- Zn5S3Te2 (space group C2): SevenNet-0 (machine-learned potential) formation energy per atom -0.63 eV/atom
- La2Ni2In (space group P4/mbm): r2SCAN meta-GGA formation energy per atom -0.46 eV/atom